At the DFT (PBEsol) level, orthorhombic LuRe2OsSi2 (Amm2) shows a heat of formation of -0.5 eV atom⁻¹.

According to DFT (r2SCAN), Rb3Mn4CuP4 (Amm2) has a theoretical bandgap energy of 0.8 eV.

At the DFT (r2SCAN) level, tetragonal Ti3W15In2 (P4/mmm) shows a shear modulus μ of 119 GPa and an elastic modulus (E) of 302 GPa.

According to DFT (r2SCAN), monoclinic K5Ni2O6 (C2) has a cell volume per atom of 19 Å³/atom.

At the DFT (r2SCAN) level, EuRh4As3 (P4/mmm) shows a heat of formation of -0.8 eV atom⁻¹.

According to DFT (PBE), cubic Lu2RhZn (Fm-3m) has a heat of formation of -0.6 eV atom⁻¹.

According to r2SCAN+U, monoclinic KFeF5 (C2/c) has a max. AM spin splitting of 0.07 eV, an average altermagnetic (AM) splitting of opposite-spin bands of 0.014 eV and an energy by which the lowest altermagnetic ordering is favored over its best non-AM competitor of 0.1 meV per magnetic atom.

According to r2SCAN+rVV10, rhombohedral CsIn4I5 (R-3m) has a crystal density of 4.67 g/cm^3, an energy relative to the most stable decomposition products of 68 meV atom⁻¹ and a cohesive energy of 2.57 eV atom⁻¹.

At the DFT (r2SCAN) level, Rb2Zn2W3O12 (R3) shows an optical dielectric constant calculated with r2SCAN of 2.97.

At the r2SCAN+rVV10 level, rhombohedral RbLuMg3Se5 (R3m) shows a crystal density of 4.43 g/cm^3, an energy relative to the most stable decomposition products of 26 meV atom⁻¹ and a cohesive energy of 4.08 eV atom⁻¹.

At the DFT (r2SCAN) level, monoclinic Li4(PO4)F (P2_1) shows a maximum longitudinal piezoelectric constant e33 of 0.73 C m⁻², a d33,max of 8.1 pC/N, a largest g33 over all crystal orientations of 140.8 mV m/N, a max. piezoelectric shear coefficient d_shear of 10.5 pC/N, a hydrostatic charge constant (dh) of 0.6 pC/N and a maximum electromechanical coupling coefficient k_t² of 7.7 %.

According to rev-vdW-DF2, rhombohedral MgSn2P2 (R-3m) has a cell volume per atom of 23 Å³/atom.